{"formula": "Zn3Po2Se", "sg": "Cc", "xc": "r2SCAN+rVV10", "avg. Bader vol. (Zn) [Å^3]": 17.2, "avg. Bader vol. (Po) [Å^3]": 41.8, "avg. Bader vol. (Se) [Å^3]": 32.0}
{"formula": "UCuGe", "sg": "P-6m2", "xc": "r2SCAN", "avg. Bader vol. (U) [Å^3]": 22.2, "avg. Bader vol. (Cu) [Å^3]": 16.2, "avg. Bader vol. (Ge) [Å^3]": 21.2}
{"formula": "MgIn2As2", "sg": "P6_3/mmc", "xc": "r2SCAN", "avg. Bader vol. (Mg) [Å^3]": 6.8, "avg. Bader vol. (In) [Å^3]": 25.9, "avg. Bader vol. (As) [Å^3]": 32.8}
{"formula": "Ba5In2Sn", "sg": "I4/mcm", "xc": "r2SCAN", "avg. Bader vol. (Ba) [Å^3]": 37.0, "avg. Bader vol. (In) [Å^3]": 50.9, "avg. Bader vol. (Sn) [Å^3]": 70.3}
{"formula": "VPd2Pt", "sg": "P21/m", "xc": "r2SCAN", "avg. Bader vol. (V) [Å^3]": 9.4, "avg. Bader vol. (Pd) [Å^3]": 15.6, "avg. Bader vol. (Pt) [Å^3]": 18.5}
{"formula": "Ca2LaAgF8", "sg": "I4/mmm", "xc": "r2SCAN", "avg. Bader vol. (Ag) [Å^3]": 18.6, "avg. Bader vol. (Ca) [Å^3]": 11.6, "avg. Bader vol. (La) [Å^3]": 17.9, "avg. Bader vol. (F) [Å^3]": 14.4}
{"formula": "FeCo2CuN", "sg": "P4/mmm", "xc": "r2SCAN", "avg. Bader vol. (Fe) [Å^3]": 10.2, "avg. Bader vol. (Co) [Å^3]": 10.6, "avg. Bader vol. (Cu) [Å^3]": 13.0, "avg. Bader vol. (N) [Å^3]": 7.9}
{"formula": "Fe2RhPd2Pt", "sg": "Pmc21", "xc": "r2SCAN", "avg. Bader vol. (Fe) [Å^3]": 10.1, "avg. Bader vol. (Rh) [Å^3]": 15.2, "avg. Bader vol. (Pd) [Å^3]": 15.8, "avg. Bader vol. (Pt) [Å^3]": 18.1}
{"formula": "Rb3Cu5O4", "sg": "P21/c", "xc": "r2SCAN", "avg. Bader vol. (Rb) [Å^3]": 28.1, "avg. Bader vol. (Cu) [Å^3]": 20.6, "avg. Bader vol. (O) [Å^3]": 15.2}
{"formula": "Sr3ZrV2O9", "sg": "C2", "xc": "r2SCAN+U", "avg. Bader vol. (Sr) [Å^3]": 15.9, "avg. Bader vol. (Zr) [Å^3]": 9.5, "avg. Bader vol. (V) [Å^3]": 6.7, "avg. Bader vol. (O) [Å^3]": 12.8}
{"formula": "YPd2Ga3", "sg": "P6/mmm", "xc": "r2SCAN", "avg. Bader vol. (Y) [Å^3]": 16.0, "avg. Bader vol. (Pd) [Å^3]": 19.1, "avg. Bader vol. (Ga) [Å^3]": 16.5}
{"formula": "Ni2In-type Rb2S", "sg": "P63/mmc", "xc": "r2SCAN+rVV10", "avg. Bader vol. (Rb) [Å^3]": 26.9, "avg. Bader vol. (S) [Å^3]": 41.2}
{"formula": "AlSnIrO6", "sg": "P-31c", "xc": "r2SCAN", "avg. Bader vol. (Al) [Å^3]": 3.1, "avg. Bader vol. (Sn) [Å^3]": 10.2, "avg. Bader vol. (Ir) [Å^3]": 11.2, "avg. Bader vol. (O) [Å^3]": 11.6}
{"formula": "YScPdCu", "sg": "Amm2", "xc": "r2SCAN", "avg. Bader vol. (Y) [Å^3]": 16.2, "avg. Bader vol. (Sc) [Å^3]": 12.7, "avg. Bader vol. (Pd) [Å^3]": 27.9, "avg. Bader vol. (Cu) [Å^3]": 23.7}
{"formula": "HfNbMo", "sg": "I4mm", "xc": "r2SCAN", "avg. Bader vol. (Hf) [Å^3]": 16.4, "avg. Bader vol. (Nb) [Å^3]": 18.1, "avg. Bader vol. (Mo) [Å^3]": 20.5}
{"formula": "C13H9ClO4", "sg": "P2_1", "xc": "r2SCAN+rVV10", "avg. Bader vol. (C) [Å^3]": 9.0, "avg. Bader vol. (H) [Å^3]": 6.2, "avg. Bader vol. (O) [Å^3]": 16.0, "avg. Bader vol. (Cl) [Å^3]": 31.8}
{"formula": "NpGa4", "sg": "Imma", "xc": "r2SCAN", "avg. Bader vol. (Np) [Å^3]": 21.8, "avg. Bader vol. (Ga) [Å^3]": 18.2}
{"formula": "MnRu3Al4", "sg": "I4/mmm", "xc": "r2SCAN", "avg. Bader vol. (Mn) [Å^3]": 13.8, "avg. Bader vol. (Ru) [Å^3]": 23.6, "avg. Bader vol. (Al) [Å^3]": 5.7}
{"formula": "Ni2InTaO6", "sg": "R3", "xc": "r2SCAN+U", "avg. Bader vol. (Ni) [Å^3]": 9.0, "avg. Bader vol. (In) [Å^3]": 11.5, "avg. Bader vol. (Ta) [Å^3]": 9.1, "avg. Bader vol. (O) [Å^3]": 12.1}
{"formula": "Au6Zn7", "sg": "R-3m", "xc": "r2SCAN", "avg. Bader vol. (Au) [Å^3]": 20.0, "avg. Bader vol. (Zn) [Å^3]": 11.9}
{"formula": "Ce2Ti2SiO9", "sg": "C2/m", "xc": "r2SCAN+U", "avg. Bader vol. (Ce) [Å^3]": 17.6, "avg. Bader vol. (Ti) [Å^3]": 6.8, "avg. Bader vol. (Si) [Å^3]": 2.7, "avg. Bader vol. (O) [Å^3]": 13.4}
{"formula": "BaRh2As2", "sg": "C2/c", "xc": "r2SCAN", "avg. Bader vol. (Ba) [Å^3]": 27.3, "avg. Bader vol. (Rh) [Å^3]": 20.6, "avg. Bader vol. (As) [Å^3]": 21.1}
{"formula": "Fe2Pd6Ag", "sg": "C2/m", "xc": "r2SCAN", "avg. Bader vol. (Fe) [Å^3]": 10.7, "avg. Bader vol. (Pd) [Å^3]": 16.0, "avg. Bader vol. (Ag) [Å^3]": 15.3}
{"formula": "Sc12Ni5Sn", "sg": "Immm", "xc": "r2SCAN", "avg. Bader vol. (Sc) [Å^3]": 15.1, "avg. Bader vol. (Ni) [Å^3]": 26.5, "avg. Bader vol. (Sn) [Å^3]": 41.7}
{"formula": "Ga3Bi2", "sg": "R-3c", "xc": "r2SCAN+rVV10", "avg. Bader vol. (Ga) [Å^3]": 21.9, "avg. Bader vol. (Bi) [Å^3]": 33.3}
{"formula": "Ag6Ga3Al2", "sg": "R-3m", "xc": "r2SCAN", "avg. Bader vol. (Ag) [Å^3]": 18.5, "avg. Bader vol. (Ga) [Å^3]": 16.2, "avg. Bader vol. (Al) [Å^3]": 12.7}
{"formula": "LaNbO4", "sg": "I41/amd", "xc": "r2SCAN", "avg. Bader vol. (La) [Å^3]": 18.1, "avg. Bader vol. (Nb) [Å^3]": 11.8, "avg. Bader vol. (O) [Å^3]": 17.3}
{"formula": "Ca2Pd4SnGe3", "sg": "P-4m2", "xc": "r2SCAN", "avg. Bader vol. (Ca) [Å^3]": 14.2, "avg. Bader vol. (Pd) [Å^3]": 22.0, "avg. Bader vol. (Sn) [Å^3]": 21.6, "avg. Bader vol. (Ge) [Å^3]": 19.3}
{"formula": "RuAuSb6", "sg": "C2/m", "xc": "r2SCAN+rVV10", "avg. Bader vol. (Ru) [Å^3]": 19.7, "avg. Bader vol. (Au) [Å^3]": 24.4, "avg. Bader vol. (Sb) [Å^3]": 27.5}
{"formula": "La2NpO6", "sg": "C2/m", "xc": "r2SCAN+U", "avg. Bader vol. (La) [Å^3]": 18.0, "avg. Bader vol. (Np) [Å^3]": 13.9, "avg. Bader vol. (O) [Å^3]": 13.3}
{"formula": "CaAl2SiN4", "sg": "Pmn21", "xc": "r2SCAN", "avg. Bader vol. (Ca) [Å^3]": 11.6, "avg. Bader vol. (Al) [Å^3]": 4.1, "avg. Bader vol. (Si) [Å^3]": 3.3, "avg. Bader vol. (N) [Å^3]": 17.1}
{"formula": "C8H26Br6O4S4Te", "sg": "P-1", "xc": "r2SCAN+rVV10", "avg. Bader vol. (C) [Å^3]": 11.1, "avg. Bader vol. (H) [Å^3]": 5.7, "avg. Bader vol. (O) [Å^3]": 17.9, "avg. Bader vol. (Te) [Å^3]": 19.5, "avg. Bader vol. (S) [Å^3]": 16.8, "avg. Bader vol. (Br) [Å^3]": 37.6}